Simulation summary

α-cristobalite SiO2(101) surface with 4.9 NH2 groups per nm², etch step (*O)SiF3 + H2O(g) → *OH + SiF3(OH)(g) (H2O breaking the last Si-O back bond; once the site has reacted with 2 HF), 1.63 nm² cell
functional: HSE06-D3(BJ)//r2SCAN+rVV10 with a ωB97M-V cluster correction
remark: not checked against measurements; a better way to the gas may need less; the surface is metastable, as it has a lower form
desorption energy of the gaseous product: 0.83 eV

amorphous Al2O3 (7.2 OH/nm²), etch step *Al + *OH + HI(g) → *Al-I + H2O(g) (HI turning OH into H2O), 1.11 nm² cell
functional: ωB97M-V//r2SCAN+rVV10
remark: not checked against measurements; a better way to the gas may need less; one patch of a glass that a learned potential made; other bonds change too; the surface is metastable, as it has a lower form
desorption energy of the gaseous product: 0.60 eV

β-Si3N4(0001) slab capped with 6.0 OH/nm² and 6.0 NH/nm², etch step (*N)2(*NH)Si(OH) + H2O(g) + H2O(g) → (*N)(*NH)Si(OH)2 + *NH + H2O(g) (H2O breaking the Si-N back bond (to *N), with a second H2O as the proton's relay), 1.50 nm² cell
functional: rev-vdW-DF2//r2SCAN+rVV10
remark: not checked against measurements; a better way to the gas may need less; the surface is metastable, as it has a lower form
desorption energy of the gaseous product: 0.43 eV

otherwise unpassivated InN(10-10) surface, reaction NH3(g) + CH3* → NH2* + CH4(g) (exchange with a surface group; the molecule's H atom bonds to the surface group's C atom, and the rest of the molecule stays on the surface) at a surface In atom, a neighbouring N bears H, 1.61 nm² cell
functional: RPBE//r2SCAN+rVV10
remark: not checked against measurements; includes a rearrangement after desorption
desorption energy of the gaseous product: -0.41 eV

GaN(0001) with Cl at three quarters of a monolayer relative to the top Ga layer, ligand transfer Cl* + HCOOH → HCOO* + HCl, which hands HCOO to a top Ga atom (originally bonded to 3 N and 2 Cl), 1.05 nm² cell
functional: ωB97M-V//r2SCAN+rVV10
remark: not checked against measurements; includes a rearrangement after desorption; other bonds change too; the polar slab has an unscreened field; the product has a lower form
desorption energy of the gaseous product: -0.14 eV

Si(100)-(2×1), with one H on each dimer atom, reaction Si-H* + Al(acac)3 → Si-Al(acac)2* + Hacac (ligand exchange on a hydrogen-ended surface), 1.18 nm² cell
functional: HSE06-D3(BJ)//r2SCAN+rVV10 with a ωB97M-V cluster correction
remark: not checked against measurements; includes a rearrangement after desorption
desorption energy of the gaseous product: -0.04 eV